Simulation summary

When face-centered cubic Pd(100) on top of B1 MgO(100) is calculated with r²SCAN+rVV10, the closest atomic contact across the interface is 2.29 Å and the interface dipole Δ is 1.62 eV.
When I4/mcm Zr2Si(101) on Fm-3m Xe(100) is calculated with r²SCAN+rVV10, the closest atomic contact across the interface is 3.31 Å and the interface dipole Δ is 0.928 eV.
When cubic Ca(111) on top of cubic BAs(111)A, lattice match 2 is calculated with r²SCAN+rVV10, the closest atomic contact across the interface is 2.52 Å and the interface dipole Δ is -1.91 eV.
When tetragonal NbP(101) on top of cubic Ge(111), lattice match 3 is calculated with r²SCAN+rVV10, the closest atomic contact across the interface is 2.33 Å and the interface dipole Δ is -0.254 eV.
We ran r²SCAN+rVV10 on Fm-3m YB12(110) on Fm-3m MgS(100), fit 2 and found that its closest atomic contact across the interface is 1.97 Å and its interface dipole Δ is -0.131 eV.
When bcc Cr(110) on top of cubic ZnSe(110) is calculated with r²SCAN+rVV10, the closest atomic contact across the interface is 2.51 Å and the interface dipole Δ is 1.29 eV.
We ran r²SCAN+rVV10 on orthorhombic CoB(110) on top of orthorhombic SrSnO3(010), lattice match 4 and found that its closest atomic contact across the interface is 1.39 Å and its interface dipole Δ is 1.25 eV.
When orthorhombic TlAgTe(001) on top of cubic Si(111) is calculated with r²SCAN+rVV10, the closest atomic contact across the interface is 2.43 Å.
When Fm-3m Pt(111) on Fm-3m RbI(110), fit 4 is calculated with r²SCAN+rVV10, the closest atomic contact across the interface is 2.67 Å and the interface dipole Δ is 2.12 eV.
When hexagonal MnAs(10-10) on top of cubic SrTiO3(110), lattice match 4 is calculated with r²SCAN+rVV10, the closest atomic contact across the interface is 1.88 Å and the interface dipole Δ is 0.977 eV.
When F-43m ZnSe(110) on P41212 SiO2(100) is calculated with r²SCAN+rVV10, the closest atomic contact across the interface is 1.84 Å.
When Pm-3m TmAu(100) on P63mc ZnO(10-10) is calculated with r²SCAN+rVV10, the closest atomic contact across the interface is 2.02 Å and the interface dipole Δ is -0.899 eV.
When orthorhombic SrCaSi(001) on top of trigonal SiO2(10-10) is calculated with r²SCAN+rVV10, the closest atomic contact across the interface is 2.28 Å.
When cubic YPt3(100) on top of cubic NaBr(100) is calculated with r²SCAN+rVV10, the closest atomic contact across the interface is 2.93 Å and the interface dipole Δ is 0.731 eV.
We ran r²SCAN+rVV10 on P63/mmc PdTe(10-10) on Pm-3m BaZrO3(100), fit 2 and found that its closest atomic contact across the interface is 2.05 Å and its interface dipole Δ is 2.42 eV.
We ran r²SCAN+rVV10 on α-W(111) on top of hexagonal ZnS(0001)A [4H polytype] and found that its closest atomic contact across the interface is 2.40 Å and its interface dipole Δ is -0.574 eV.
When Fm-3m Ag(100) on Pm-3m SrTiO3(100) is calculated with r²SCAN+rVV10, the closest atomic contact across the interface is 2.43 Å and the interface dipole Δ is 0.341 eV.
We ran r²SCAN+rVV10 on R-3m PdCoO2(0001) on R-3c Al2O3(0001) and found that its closest atomic contact across the interface is 2.29 Å and its interface dipole Δ is 1.58 eV.
When α-Ga(111) on top of rhombohedral GeTe(11-20) is calculated with r²SCAN+rVV10, the closest atomic contact across the interface is 2.68 Å and the interface dipole Δ is -0.195 eV.
When trigonal PtSe2(0001) on top of trigonal MgBr2(0001), lattice match 2 is calculated with r²SCAN+rVV10, the closest atomic contact across the interface is 3.54 Å and the interface dipole Δ is 0.171 eV.
When monoclinic CuAl(10-1) on top of cubic CaS(100), lattice match 2 is calculated with r²SCAN+rVV10, the closest atomic contact across the interface is 2.31 Å and the interface dipole Δ is 1.87 eV.
When D03 LaMg3(110) on top of cubic BaF2(110) is calculated with r²SCAN+rVV10, the closest atomic contact across the interface is 2.05 Å and the interface dipole Δ is 2.82 eV.
We ran r²SCAN+rVV10 on I-4 Ni3P(110) on Fm-3m MgO(100) and found that its closest atomic contact across the interface is 2.17 Å and its interface dipole Δ is 2.26 eV.
We ran r²SCAN+rVV10 on Cmcm TaB(010) on R-3m B6As(10-11) and found that its closest atomic contact across the interface is 2.32 Å and its interface dipole Δ is -0.710 eV.
We ran r²SCAN+rVV10 on hexagonal Sc5Si3(0001) on top of trigonal CaI2(0001) and found that its closest atomic contact across the interface is 3.19 Å and its interface dipole Δ is -0.516 eV.
When orthorhombic Ag3Sn(100) on top of zircon GdVO4(110) is calculated with r²SCAN+rVV10, the closest atomic contact across the interface is 2.29 Å and the interface dipole Δ is -0.223 eV.
We ran r²SCAN+rVV10 on cubic Ir(111) on top of t-HfO2(101) and found that its closest atomic contact across the interface is 2.09 Å and its interface dipole Δ is 0.522 eV.
We ran r²SCAN+rVV10 on P42/n Nb3Si(100) on I4/mmm Ba4Sb2O(001) and found that its closest atomic contact across the interface is 2.88 Å and its interface dipole Δ is 0.930 eV.
When Im-3m Fe(110) on P3221 SiO2(01-11) is calculated with r²SCAN+rVV10, the closest atomic contact across the interface is 1.94 Å.
We ran r²SCAN+rVV10 on t-ZrO2(001) on top of monoclinic LuNbO4(010) and found that its closest atomic contact across the interface is 2.20 Å.
We ran r²SCAN+rVV10 on C2/c Pd5B2(100) on F-43m ZnS(110) and found that its closest atomic contact across the interface is 2.38 Å and its interface dipole Δ is -0.454 eV.
When hexagonal TaS2(0001) on top of B1 CdO(100) is calculated with r²SCAN+rVV10, the closest atomic contact across the interface is 2.90 Å and the interface dipole Δ is 1.08 eV.